First-principles data

optB88-vdW predicts that IrNbTaV (F$\bar{4}$3m, no. 216) (remark: doubtful) has an average v$_F$ of 2.730 10⁵ m/s.
DFT (PBEsol) predicts that MnCoZn4 (P4/mmm) (-3% uniaxial strain along [100], other dimensions held) has a ⟨d$_{NN}$⟩ of 2.490 Å, a minimum first-shell distance around Mn of 2.549 Å and a longest Mn–neighbour distance in the first coordination sphere of 2.753 Å.
DFT (PBEsol) predicts that ZrV2TaN4 (P2/m) has a modulus of rigidity (Hill average) of 156.1 GPa, an E$_{Hill}$ of 396.6 GPa, a Hill-averaged Poisson ratio of 0.270, an aggregate compressional wave velocity V$_P$ of 7.388 km/s, an isotropic aggregate V$_S$ of 4.145 km/s and a θ$_D$ from the mean sound velocity of 641.2 K.
DFT (PBEsol) gives HgNa$_4$P$_2$ (R$\bar{3}$m, no. 166) a formation energy from the elements of -0.34 eV/atom.
r2SCAN meta-GGA gives CdHg$_4$SeTe$_4$ (R3m, no. 160) ([11$\bar{2}$0], [0001] shear strain component = +1.2%) a ⟨d$_{NN}$⟩ of 2.791 Å, a minimum first-shell distance around Te of 2.824 Å and a longest Te–neighbour distance in the first coordination sphere of 2.853 Å.
SevenNet-0 (machine-learned potential) gives AgPd$_3$ZrHf (Imm2, no. 44) an atomic volume of 17.8 A^3/atom.
HSE06 hybrid DFT predicts that SnCsSb (R3m, no. 160) has a computed band gap of 0.61 eV.
r2SCAN meta-GGA gives KIrSe2 (P-3m1) a static dielectric constant ε$_0$ of 10.3.
GW (G0W0@HSE06) predicts that Ga3AlP2As2 (Pmm2) has a computed minimum direct band gap of 2.269 eV.
PET-OMAD-S (machine-learned potential) gives rhombohedral Al4C3 (R-3m) (+2% biaxial strain in the (10-10) plane) a lattice thermal conductivity (κ$_{xx}$ + κ$_{yy}$ + κ$_{zz}$)/3 at 300 K of 17.22 W/(m K), a lattice thermal conductivity perpendicular to the c axis at 300 K of 18.31 W/(m K), a lattice thermal conductivity in the c direction at 300 K of 15.02 W/(m K) and an isotropic average of the lattice thermal conductivity tensor at 300 K in the absence of isotopic disorder of 17.26 W/(m K).
HSEsol predicts that double perovskite TaAlSr$_2$O$_6$ has a computed minimum direct band gap of 5.080 eV.
HSE06 hybrid DFT gives SnPbTe$_2$ (R3m, no. 160) (+2.4% strain along the [1$\bar{1}$00] axis, no transverse cell relaxation) a ⟨d$_{NN}$⟩ of 3.064 Å, a minimum first-shell distance around Te of 3.032 Å and a longest Te–neighbour distance in the first coordination sphere of 3.431 Å.
PET-MAD-S 1.6 (machine-learned potential) predicts that PbSn4SeTe4 (I4/mmm) has a bulk modulus of 39 GPa.
rSCAN predicts that ZnGa2Se3Te (P1) (remark: doubtful: it includes the strain energy of another functional's geometry) has a formation energy from the elements of -0.69 eV/atom.
r2SCAN meta-GGA gives AlGa$_3$NAs$_3$ (Pmm2, no. 25) (remark: without LO-TO splitting) a highest phonon wavenumber at q = 0 (without LO–TO splitting) of 468 cm^-1.
r2SCAN meta-GGA predicts that Pd3Ni3Ge2Si (P-62m) has an atomic volume of 13.0 A^3/atom.
PBEsol+D3(BJ) gives AlN (P4$_2$/mnm, no. 136) (+3% axial strain in the [110] direction) a strain energy per atom of 8.718 meV atom⁻¹ and a uniaxial normal stress (compression negative) of 8.660 GPa.
M08-HX gives Ga$_4$Te$_3$Se (P3m1, no. 156) (at p = 6 GPa) a computed band gap of 2.48 eV.
B3LYP predicts that BaSiP$_2$O$_8$ (C2/m, no. 12) (-3% axial strain in the [010] direction) has a computed minimum direct band gap of 7.694 eV.
DFT (PBEsol) gives Al$_2$Ga$_2$InSb$_5$ (I$\bar{4}$m2, no. 119) a C33 of 76.09 GPa, a C44 of 34.95 GPa, a Hill-averaged Poisson ratio of 0.269, an empirical-model Hv of 4.172 GPa, an aggregate compressional wave velocity V$_P$ of 4.152 km/s and an isotropic aggregate V$_S$ of 2.335 km/s.
r2SCAN meta-GGA predicts that ScSb2Se3SBr (Cm) has a formation energy from the elements of -0.93 eV/atom.
r2SCAN meta-GGA gives NbIr (P4/mmm) (-1.5% uniaxial strain along [100], other dimensions held) a frequency of the lowest Γ-point optical mode (negative values denote imaginary frequencies) of 152.1 cm^-1.
PET-MAD-S 1.6 (machine-learned potential) gives RbK2CuSe2 (I4/mmm) a formation energy from the elements of -0.99 eV/atom.
RPA@r2SCAN gives hcp Ir (P63/mmc) an energy relative to the face-centred cubic (fcc) structure of 77.52 meV atom⁻¹.
r2SCAN+rVV10 gives NbRhCo4 (F-43m) a magnetization M of 1.20 Bohr magnetons per atom.
DFT-LDA gives B$_4$Se$_4$Cl$_3$F (Amm2, no. 38) a hole effective mass (harmonic mean over directions) of 0.656 m_e and an E$_{mix}$ (ref. BSeF and BSeCl, both Amm2) of -2.162 meV atom⁻¹.
DFT (PBEsol) predicts that BeCd4SSe4 (Imm2) has an isotropic aggregate V$_S$ of 1.866 km/s and a θ$_D$ from the mean sound velocity of 214.1 K.
DFT (PBEsol) gives Ag2InBSe4 (I-4) a C13 of 57.37 GPa, a C33 of 79.07 GPa, a C44 of 15.62 GPa, a Hill-averaged Poisson ratio of 0.387, an aggregate compressional wave velocity V$_P$ of 3.820 km/s and an isotropic aggregate V$_S$ of 1.640 km/s.
MACE-MPA-0 (machine-learned potential) predicts that LaAsTe (P4/nmm, no. 129) (remark: without LO-TO splitting) has a highest phonon wavenumber at q = 0 (without LO–TO splitting) of 144 cm^-1.
r2SCAN meta-GGA predicts that ZnCdS$_2$ (P$\bar{4}$m2, no. 115) (at p = 1.5 GPa) has a computed minimum direct band gap of 1.988 eV.
r2SCAN meta-GGA predicts that Co2NiGe3 (C2/m) (remark: doubtful: it relaxed to a cell whose proportions differ from the given one's by over 8%) has a θ$_D$ from the mean sound velocity of 348.4 K.
r2SCAN+D3(BJ)-ATM predicts that Mg2Lu3In (P-3m1) has an atomic volume of 24.7 A^3/atom.